At the r2SCAN level, YPd6Cu [P4/mmm] shows a reflectance (450 nm) of 56 %, a reflectance (550 nm) of 48 %, a reflectance (633 nm) of 51 % and a reflectance (650 nm) of 52 %. According to r2SCAN, La5Ir2AgIn2 [P4/mbm] has a reflectance (450 nm) of 48 %, a reflectance (550 nm) of 50 %, a reflectance (633 nm) of 53 % and a reflectance (650 nm) of 55 %. According to r2SCAN, Mg2In3Sn [Fmmm] has a reflectance (450 nm) of 78 %, a reflectance (550 nm) of 86 %, a reflectance (633 nm) of 87 % and a reflectance (650 nm) of 87 %. At the r2SCAN level, SnZnAu6Ba2 [C2/m] shows a reflectance (450 nm) of 57 %, a reflectance (550 nm) of 61 %, a reflectance (633 nm) of 62 % and a reflectance (650 nm) of 63 %. According to r2SCAN, PtTi2C [R-3m] has a reflectance (450 nm) of 49 %, a reflectance (550 nm) of 45 %, a reflectance (633 nm) of 41 % and a reflectance (650 nm) of 42 %. At the r2SCAN level, GaAu5 [P21/m] shows a reflectance (450 nm) of 57 %, a reflectance (550 nm) of 73 %, a reflectance (633 nm) of 77 % and a reflectance (650 nm) of 78 %. At the r2SCAN level, CaNiAl [Pbcm] shows a reflectance (450 nm) of 51 %, a reflectance (550 nm) of 55 %, a reflectance (633 nm) of 58 % and a reflectance (650 nm) of 58 %. According to r2SCAN, Cu4Ni2La [I4/mmm] has a reflectance (450 nm) of 50 %, a reflectance (550 nm) of 53 %, a reflectance (633 nm) of 54 % and a reflectance (650 nm) of 54 %. At the r2SCAN level, InZnCuSc [F-43m] shows a reflectance (450 nm) of 49 %, a reflectance (550 nm) of 56 %, a reflectance (633 nm) of 58 % and a reflectance (650 nm) of 56 %. At the r2SCAN level, PtRu2Ta3 [Pmma] shows a reflectance (450 nm) of 54 %, a reflectance (550 nm) of 56 %, a reflectance (633 nm) of 56 % and a reflectance (650 nm) of 56 %. At the r2SCAN level, AgCuBa2 [Amm2] shows a reflectance (450 nm) of 39 %, a reflectance (550 nm) of 53 %, a reflectance (633 nm) of 59 % and a reflectance (650 nm) of 60 %. At the r2SCAN level, IrNiBaGe2 [I-4m2] shows a reflectance (450 nm) of 37 %, a reflectance (550 nm) of 45 %, a reflectance (633 nm) of 58 % and a reflectance (650 nm) of 59 %. At the r2SCAN level, AlGa3Ir4La2 [P-4m2] shows a reflectance (450 nm) of 56 %, a reflectance (550 nm) of 53 %, a reflectance (633 nm) of 54 % and a reflectance (650 nm) of 54 %. At the r2SCAN level, Sc3SiTe2 [C2/m] shows a reflectance (450 nm) of 37 %, a reflectance (550 nm) of 38 %, a reflectance (633 nm) of 41 % and a reflectance (650 nm) of 42 %. At the r2SCAN level, Cd2Yb [P63/mmc] shows a reflectance (450 nm) of 67 %, a reflectance (550 nm) of 70 %, a reflectance (633 nm) of 72 % and a reflectance (650 nm) of 72 %. According to r2SCAN, In4Ag4Sr3 [Immm] has a reflectance (450 nm) of 57 %, a reflectance (550 nm) of 60 %, a reflectance (633 nm) of 56 % and a reflectance (650 nm) of 57 %.